Calculated properties

* Al2BP3 in No. 6: PW91 (remark: doubtful: it includes the strain energy of another functional's geometry) ΔE_f -0.4 eV per atom
* NaBiSe2 in Fd-3m: MACE-MPA-0 (machine-learned potential) ΔE_f -0.7 eV per atom